Within r²SCAN, Co3NiAl4 (P4/mmm) is found to have a cell parameter a of 2.840 angstrom and a c of 11.37 angstrom. PtIr3Eu2 (R-3m, no. 166) was studied in PBEsol, where its calculated density equals 16.45 g cm⁻³, its average nearest-neighbor distance ⟨dNN⟩ equals 2.826 angstrom, its cell parameter a equals 5.342 angstrom, its c equals 13.18 angstrom, its average distance d_avg from Pt to the 6 nearest atoms equals 2.684 angstrom and its average distance d_avg from Ir to the 6 nearest atoms equals 2.675 angstrom. Within PBEsol, Ag5Te2S (C2/c, no. 15) is found to have an atomic volume of 23.8 Å³/atom. Within SevenNet-l3i5 (machine-learned potential), CaSb2O4 (C2/m, no. 12) (remark: doubtful: it relaxed to a cell whose proportions differ from the given one's by over 8%) is found to have a K0 of 22 GPa. a (110)-oriented HgMgTe2 surface (I-42d, no. 122) (6.8 Å thick) was studied in LDA, where its electron affinity χ equals 3.97 eV. Ga6Cu5ScSi (P1, no. 1) (pair in the middle configuration) was studied in r²SCAN, where its d_min(Si–Si) equals 3.192 angstrom. Within r²SCAN, K2Na2PbO4 (C2/m) is found to have an enthalpy of formation of -1.42 eV atom⁻¹. Within LDA+U+SOC, a two-dimensional crystal of uranyl metaborate (UB2O6) (C2, no. 5) (3 monolayers) is found to have an electron affinity χ of 5.00 eV.